First-principles data

With WC, we obtain for a bismuth-on-sulfur substitution (BiS) (next to 3 W) in ordered W₀.₅Mo₀.₅SSe [P3m1] (biaxial ε∥ = +1.5% on (0001), doping level 1/8) (remark: doubtful: the moment doesn't fit the electron count, so bands are partly filled on this k-mesh) a net spin moment of the cell of 0.531 μB and a largest spin moment on one atom of 0.141 μB.